SiO2 on Si(001), Si atom (bonded to 4 O at 1.60 to 1.62 Å; 5.6 Å into the amorphous SiO2 from the interface) (the lower in binding energy of 2 such) in a stack
functional: r2SCAN ΔSCF on HSE06 geometries
remark: atoms' shifts narrowly missed their lab check; one small model of the interface; the frozen core made Si's shifts 12% too large in test molecules; includes this model's interface dipole
Si 2p core-level shift with respect to the mean binding energy in the silicon interior: 4.05 eV